DFT results

compound & system & theory & remark & result \\
\hline
α-cristobalite SiO$_{2}$(101) with OSiMe3 and OH coverages of 2.4 and 2.4 nm⁻² & F atom (in F2N; bonded to N; one of 2 alike) of reacted NF3 (split into CH3F2N (with CH3 from the slab, with no bond to the surface) and F (on Si)), θ = 0.61 nm⁻² & r2SCAN ΔSCF on r2SCAN+rVV10 geometries & its lab check passed, but had no case like this; one of several forms of this termination; other products may be lower & F 1s XPS binding energy referred to the vacuum level of the surface before adsorption and calibrated to a single measured peak 691.57 eV \\
fluorinated (0001) surface of α-Al$_{2}$O$_{3}$ with a bridging F density of 15.3 nm⁻² & surface F atom (bonded to O of the adsorbate; 1.4 Å above the adsorbate-free surface's top heavy atom) beside reacted atomic O (turned into FO (with F from the slab, on Al)), θ = 0.73 nm⁻² & PBEsol ΔSCF on r2SCAN+rVV10 geometries & its lab check passed, but had no case like this; other products may be lower; less sure, as electrons probably drifted into a level that the hole pulls down & F 1s XPS binding energy referred to the vacuum level of the surface before adsorption and calibrated to a single measured peak 692.69 eV \\
clean Ir(111) & F atom (bonded to Ir of the surface; one of 2 alike) of reacted F2 (split into 2 × F (on Ir)), θ = 0.98 nm⁻² & RPBE ΔSCF on r2SCAN+rVV10 geometries & its lab check passed, but had no case like this; other products may be lower & F 1s core-level binding energy (CLBE, Fermi-level reference, aligned to one measured peak) 681.87 eV \\
bare TiN (100) substrate & F atom (in C4F6; bonded to C, and to Ti of the surface; one of 2 alike) of reacted octafluorocyclobutane (split into C4F6 (on Ti) and 2 × F (on Ti)), θ = 0.86 nm⁻² & r2SCAN ΔSCF on r2SCAN+rVV10 geometries & its lab check passed, but had no case like this; other products may be lower & F 1s core-level binding energy (CLBE, Fermi-level reference, aligned to one measured peak) 688.62 eV \\
Si(100)-(2×1), with one H on each dimer atom & F atom (bonded to Si of the surface; one of 2 alike) of reacted F2 (split into 2 × F (on Si)), coverage 0.85 per nm² & r2SCAN ΔSCF on r2SCAN+rVV10 geometries & other products may be lower & F 1s XPS binding energy referred to the vacuum level of the surface before adsorption and calibrated to a single measured peak 690.72 eV \\
bare RuAl (110) substrate & F atom (in C4F3; bonded to C; F-C 1.34 Å) of reacted hexafluorobutadiene (split into 3 × F (on Al and Ru) and C4F3 (on Al and Ru)), θ = 1.00 nm⁻² & RPBE ΔSCF on r2SCAN+rVV10 geometries & its lab check passed, but had no case like this; other products may be lower & F 1s core-level binding energy (CLBE, Fermi-level reference, aligned to one measured peak) 686.21 eV \\
clean Cu(111) & F atom (bonded to 3 Cu of the surface) of reacted FNO (split into F (on Cu) and NO (on Cu)), θ = 1.14 nm⁻² & RPBE ΔSCF on r2SCAN+rVV10 geometries & its lab check passed, but had no case like this; other products may be lower & F 1s core-level binding energy (CLBE, Fermi-level reference, aligned to one measured peak) 683.11 eV \\
bare monoclinic HfO2(-111) & F atom (bonded to Hf of the surface) of reacted ClF3 (split into ClF (on O) and 2 × F (on Hf)), coverage 0.76 per nm² & PBEsol ΔSCF on r2SCAN+rVV10 geometries & its lab check passed, but had no case like this; other products may be lower & F 1s XPS binding energy referred to the vacuum level of the surface before adsorption and calibrated to a single measured peak 689.81 eV \\
clean Ru(0001) & F atom (in F5W; bonded to W) of the adsorbed product of the step WF6 → WF5* + F*, θ = 0.99 nm⁻² & r2SCAN ΔSCF on r2SCAN+rVV10 geometries & its lab check passed, but had no case like this; the product may have lower forms & F 1s core-level binding energy (CLBE, Fermi-level reference, aligned to one measured peak) 684.31 eV \\
bare C54-TiSi2(001) & F atom (bonded to N; one of 3 alike) of intact adsorbed NF3, coverage 0.64 per nm² & PBEsol ΔSCF on r2SCAN+rVV10 geometries & its lab check passed, but had no case like this; the thin slab distorts; the surface is metastable, as it has a lower form; at best metastable, as a reacted form is lower & F 1s core-level binding energy (CLBE, Fermi-level reference, aligned to one measured peak) 686.68 eV \\
bare Mo(110) & F atom (in F3W; bonded to W, and to Mo of the surface; one of 2 alike) of the adsorbed product of the step WF4* → WF3* + F* (earlier: WF6 dissociates at its bond to F, then the fragment gives F to the face), coverage 0.89 per nm² & RPBE ΔSCF on r2SCAN+rVV10 geometries & its lab check passed, but had no case like this; the product may have lower forms & F 1s core-level binding energy (CLBE, Fermi-level reference, aligned to one measured peak) 684.49 eV \\